Computed values

According to rev-vdW-DF2//r2SCAN+rVV10, the reaction Mo(NMe2)3* + H2 → MoH(NMe2)2* + HNMe2 on O-bound tris(dimethylamido)molybdenum fragment from the reaction of Mo(NMe2)4 with surface O-H (byproduct HNMe2) on amorphous HfO2 having 6.7 OH per nm² (slab cell with a surface area of 1.19 nm²) (remark: not checked against measurements; one patch of a glass that a learned potential made; the precursor's own reaction is doubtful) has an activation barrier relative to the adsorbed state of 0.74 eV, an E_TS − E(separated reactants) of 0.65 eV, a reaction energy with the products still adsorbed, referenced to the separated reactants of -0.07 eV, a ΔE_rxn (separated reactants → separated products) of 0.55 eV and a desorption energy of the gaseous by-product of 0.62 eV.